First-principles data

With PBE, we obtain for a (001) slab of tetragonal ScZn2 intermetallic (space group I41/amd, no. 141) (thickness t = 11.8 Å) a work function Φ of 3.5 eV. Calculations on a (0001) slab of trigonal Ni2In3 intermetallic (space group P-3m1, no. 164) (thickness t = 15.8 Å) with PBEsol yield a work function Φ of 4.3 eV. With PBEsol, we obtain for a (100) slab of tetragonal PtPb4 intermetallic (space group P4/nbm, no. 125) (thickness t = 6.7 Å) a work function Φ of 3.6 eV. With PBEsol, we obtain for the rutile tungsten(IV) oxide (100) surface (space group P42/mnm, no. 136) (thickness t = 5.0 Å) a work function Φ of 6.3 eV. Experimentally, WO2 (P21/c) has a work function of 4.95 eV. Calculations on a sheet of TiOCl (space group Pmmn) (2 layers) with LDA yield a work function Φ of 5.5 eV. With r²SCAN+SOC, we obtain for the tetragonal Hf2TiCN2 (001) surface (space group I4/mmm, no. 139) (thickness t = 13.7 Å) a work function Φ of 2.2 eV. With PBE, we obtain for the L12 Fe3Pt (111) surface (space group Pm-3m, no. 221) (thickness t = 8.5 Å) a work function Φ of 4.9 eV. With PBEsol, we obtain for the trigonal hafnium niobium aluminum carbide HfNbAlC (11-20) surface (space group P-3m1, no. 164) (thickness t = 8.0 Å) a work function Φ of 3.4 eV. With optB86b-vdW, we obtain for the (101) surface of CaCo2Ge2 (space group I4/mmm) (3.7 Å film) a work function Φ of 4.8 eV. With RPBE, we obtain for a (010) slab of orthorhombic TiTa intermetallic (space group Cmmm, no. 65) (thickness t = 11.5 Å) a work function Φ of 4.0 eV. With LDA, we obtain for the orthorhombic magnesium aluminum boride MgAlB4 (100) surface (space group Immm, no. 71) (thickness t = 9.1 Å) a work function Φ of 4.9 eV. Calculations on a (100) slab of tetragonal PdAu3 intermetallic (space group I4/mmm, no. 139) (thickness t = 8.1 Å) with r2SCAN yield a work function Φ of 5.1 eV. Calculations on the tetragonal strontium silver silicide SrAg2Si2 (100) surface (space group I4/mmm, no. 139) (thickness t = 6.6 Å) with vdW-DF-C09 yield a work function Φ of 3.6 eV. Calculations on the (110) surface of Li2ZnGe (space group F-43m) (10.8 Å film) with PBE yield a work function Φ of 3.3 eV. Calculations on a (010) slab of orthorhombic titanium monosilicide (TiSi) (space group Cmmm, no. 65) (thickness t = 16.5 Å) with PW91 yield a work function Φ of 3.6 eV. Calculations on a (11-20) slab of trigonal NiCuIn intermetallic (space group P3m1, no. 156) (thickness t = 10.6 Å) with PBE yield a work function Φ of 4.4 eV. With PBEsol, we obtain for the body-centered cubic strontium (110) surface (thickness t = 13.2 Å) a work function Φ of 2.5 eV. When Sr (fcc, Fm-3m) is measured, the work function is 2.74 eV (photoelectric). Calculations on a (11-20) slab of rhombohedral AlCu intermetallic (space group R-3m, no. 166) (thickness t = 5.5 Å) with LDA yield a work function Φ of 4.0 eV. With PBEsol, we obtain for a (010) slab of orthorhombic FeCoNi intermetallic (space group Imm2, no. 44) (thickness t = 5.3 Å) a work function Φ of 4.8 eV. Calculations on the rutile-type ruthenium oxide (100) surface (thickness t = 11.2 Å) with PBEsol yield a work function Φ of 5.7 eV. When RuO2 (tetragonal, P42/mnm) is measured, the work function is 5.2 eV. With LDA, we obtain for a 2D sheet of trigonal tantalum zinc sulfide Ta2ZnS4 (space group P-3m1, no. 164) (2L) a work function Φ of 5.6 eV. With LDA, we obtain for a (001) slab of cubic MoAl12 intermetallic (space group Im-3, no. 204) (thickness t = 11.3 Å) a work function Φ of 4.0 eV. Calculations on a (100) slab of tetragonal TiNiAl2 intermetallic (space group I4/mmm, no. 139) (thickness t = 6.5 Å) with LDA (remark: doubtful) yield a work function Φ of 4.3 eV. Calculations on a 2D sheet of monoclinic LuTaS2Se2 (space group Pm, no. 6) (1L) with PBE+D3(BJ) yield a work function Φ of 5.7 eV.